Within PET-OMAD-S (machine-learned potential), In₅N₄As [I-4m2, No. 119] is found to have a lowest zone-center optical phonon frequency (negative if imaginary) of 44.86 cm-1. Co3GaAl2 [P4/mmm] was studied in r²SCAN, where its lowest zone-center optical phonon frequency (negative if imaginary) equals 156.9 cm-1.